{"formula": "amorphous InGaZnO4 (cooled at 270 K/ps)", "case": "H atom (neighbours Zn at 1.63 Å (which has 3 O), Zn at 2.13 Å (3 O), In at 2.16 Å (5 O); nearest O at 2.63 and 2.78 Å) at an O vacancy holding one H (charge 0; as H on metal; the missing O was bonded to 1 In, 1 Ga and 2 Zn; nearest metals Zn at 1.7 Å, In at 2.1 Å, Ga at 2.3 Å, Zn at 2.4 Å and In at 3.4 Å)", "xc": "r²SCAN", "remark": "a learned potential made the glass; it may ionize in a larger cell; this form is never the stable one in HSE06", "atomic s spin population ρs in the PAW sphere [electrons]": 0.035}